Computed values

When rhombohedral Cu4S2SeTe in R3m is calculated with GGA-PBE, the density of states within about 0.2 eV of the Fermi level is 0.767 states/eV per atom. When cubic double perovskite strontium chromium rhenium oxide (-1.2% biaxial strain in the (111) plane) is calculated with GGA-PBEsol (remark: doubtful), the density of states within about 0.2 eV of the Fermi level is 0.229 states/eV per atom, the spin polarisation near the Fermi level is -98.03 %, the largest spin moment on one atom is 2.168 μB, the energy relative to the unstrained cell is 3.668 meV/atom and the mean in-plane stress, positive in tension is -3.980 GPa. We ran GGA-PBE on hexagonal diplatinum silicide in P-62m (+3.6% uniaxial strain along [0001], other dimensions held) and found that its density of states within about 0.2 eV of the Fermi level is 0.226 states/eV per atom, its energy relative to the unstrained cell is 11.72 meV/atom and its uniaxial stress, positive in tension is 7.387 GPa. We ran GFN1-xTB (tight binding) on Ge3C2 in Cm (+1.5% biaxial strain in the (001) plane) (remark: doubtful: it relaxed to a cell whose proportions differ from the given one's by over 8%) and found that its density of states within about 0.2 eV of the Fermi level is 0.161 states/eV per atom, its energy relative to the unstrained cell is 2.942 meV/atom and its mean in-plane stress, positive in tension is 1.997 GPa. We ran DFT-LDA on V2Se5 in P2/m (at 3 GPa) and found that its density of states within about 0.2 eV of the Fermi level is 0.798 states/eV per atom, its spin polarisation near the Fermi level is 8.43 % and its largest spin moment on one atom is 0.334 μB. When Fe2P-type dimanganese phosphide in P-62m (on the lattice of Ru2P) is calculated with GGA-PBE, the density of states within about 0.2 eV of the Fermi level is 0.829 states/eV per atom, the spin polarisation near the Fermi level is -44.82 % and the largest spin moment on one atom is 2.963 μB. In experiments on unstrained Mn2P (hexagonal, P-62m), the ordered moment is 0.02 μB (for Mn, 4.2 K, Mn I site). When hexagonal Pt2Ge in P63/mmc (at 15 GPa) is calculated with LDA+SOC, the density of states within about 0.2 eV of the Fermi level is 0.625 states/eV per atom. When trigonal SnMoSSe3 in P3m1 is calculated with GGA-PBEsol, the density of states within about 0.2 eV of the Fermi level is 0.210 states/eV per atom. We ran GGA-PBE on tetragonal KTi2TaO6 in P4mm (at 15 GPa) (remark: not the ground state) and found that its density of states within about 0.2 eV of the Fermi level is 0.206 states/eV per atom, its spin polarisation near the Fermi level is 68.83 % and its largest spin moment on one atom is 1.023 μB. We ran GGA-PBEsol on Ga2TeS in R-3m (-0.5% biaxial strain in the (10-10) plane) and found that its density of states within about 0.2 eV of the Fermi level is 0.410 states/eV per atom, its mean Fermi velocity is 8.598 10⁵ m/s, its energy relative to the unstrained cell is 0.453 meV/atom and its mean in-plane stress, positive in tension is -0.514 GPa. We ran AM05 on β-CdAu and found that its density of states within about 0.2 eV of the Fermi level is 0.229 states/eV per atom and its mean Fermi velocity is 16.36 10⁵ m/s. When ZrMoSi in P-62m (at 3 GPa) is calculated with GGA-PBE, the density of states within about 0.2 eV of the Fermi level is 1.012 states/eV per atom. We ran GGA-PBE on InCuSn2 in P-6m2 and found that its density of states within about 0.2 eV of the Fermi level is 0.475 states/eV per atom. We ran GGA-PBE on tetragonal MgLa2Ni2 in P4/mbm (+2% biaxial strain in the (001) plane, other dimensions held) (remark: doubtful) and found that its density of states within about 0.2 eV of the Fermi level is 0.807 states/eV per atom. When Na4MgAu in I422 is calculated with GGA-PBE, the density of states within about 0.2 eV of the Fermi level is 0.394 states/eV per atom. When orthorhombic ordered W0.5Mo0.5N in Pmm2 (+1% biaxial strain in the (010) plane) is calculated with GGA-PBE, the density of states within about 0.2 eV of the Fermi level is 0.546 states/eV per atom, the mean Fermi velocity is 5.244 10⁵ m/s, the energy relative to the unstrained cell is 3.951 meV/atom and the mean in-plane stress, positive in tension is 6.235 GPa. We ran DFT-LDA on tetragonal AuAlO2 in I4mm (at 8 GPa) and found that its density of states within about 0.2 eV of the Fermi level is 0.403 states/eV per atom and its mean Fermi velocity is 2.952 10⁵ m/s. We ran GGA-PBEsol on Fe7Ni in Cmmm and found that its density of states within about 0.2 eV of the Fermi level is 1.146 states/eV per atom, its spin polarisation near the Fermi level is -14.25 % and its largest spin moment on one atom is 2.469 μB. We ran GGA-PBE on tetragonal Ti2Cd in I4/mmm (on the lattice of Hf2Cd) (remark: doubtful) and found that its density of states within about 0.2 eV of the Fermi level is 0.743 states/eV per atom. We ran GGA-PBEsol on orthorhombic CoNiSn2 in Pnnm and found that its density of states within about 0.2 eV of the Fermi level is 0.582 states/eV per atom. We ran r2SCAN meta-GGA on D023 zirconium trialuminide in I4/mmm and found that its density of states within about 0.2 eV of the Fermi level is 0.253 states/eV per atom and its melting point is 1900 K. Experiment gives it a melting point of 1582 °C (DO23). We ran AM05 on tetragonal GeCu2O4 in I-42m and found that its density of states within about 0.2 eV of the Fermi level is 0.464 states/eV per atom. We ran GGA-PBEsol on GeSn2 in P-3m1 and found that its density of states within about 0.2 eV of the Fermi level is 0.113 states/eV per atom. When monoclinic TiIr2PtSi4 in Pm (-3% uniaxial strain along [010], other dimensions held) is calculated with optB88-vdW, the density of states within about 0.2 eV of the Fermi level is 0.477 states/eV per atom. We ran GGA-PBEsol on L11 PtPd in R-3m and found that its density of states within about 0.2 eV of the Fermi level is 1.946 states/eV per atom and its mean Fermi velocity is 3.330 10⁵ m/s. We ran LAK on cubic RbTl2Bi in Fm-3m and found that its density of states within about 0.2 eV of the Fermi level is 0.132 states/eV per atom. We ran DFT-LDA on Cr3Te in Fm-3m and found that its density of states within about 0.2 eV of the Fermi level is 1.221 states/eV per atom, its spin polarisation near the Fermi level is 45.29 % and its largest spin moment on one atom is 1.397 μB. We ran GGA-PBEsol on orthorhombic CrNbS4 in Cmmm (-2.25% biaxial strain in the (001) plane, other dimensions held) and found that its density of states within about 0.2 eV of the Fermi level is 0.532 states/eV per atom, its spin polarisation near the Fermi level is 15.85 %, its largest spin moment on one atom is 2.060 μB, its energy relative to the unstrained cell is 15.74 meV/atom and its mean in-plane stress, positive in tension is -6.242 GPa. We ran GGA-PBEsol on monoclinic PtPd4CoSi3 in Pm (+4.5% shear strain between [001] and [010]) and found that its density of states within about 0.2 eV of the Fermi level is 0.471 states/eV per atom, its spin polarisation near the Fermi level is -40.13 %, its largest spin moment on one atom is 0.818 μB, its energy relative to the unstrained cell is 9.153 meV/atom and its shear stress is 4.773 GPa. When hexagonal chromium phosphide in P63/mmc is calculated with GGA-PBE, the density of states within about 0.2 eV of the Fermi level is 0.728 states/eV per atom, the mean Fermi velocity is 3.689 10⁵ m/s, the spin polarisation near the Fermi level is 35.05 % and the largest spin moment on one atom is 2.773 μB. We ran GGA-PBEsol on orthorhombic HfTi3C2N2 in Pmm2 and found that its density of states within about 0.2 eV of the Fermi level is 0.273 states/eV per atom. We ran DFT-LDA on NbTe2 in P63/mmc and found that its density of states within about 0.2 eV of the Fermi level is 0.810 states/eV per atom.